{"formula": "bare Mo(110)", "case": "trichloro(propyl)silane adsorbed, 1.12 nm² cell", "xc": "r2SCAN+rVV10", "d_min(Cl_molecule–Mo_surface) [Å]": 2.70, "net charge of the adsorbed molecule by Bader charge analysis [e]": -0.15}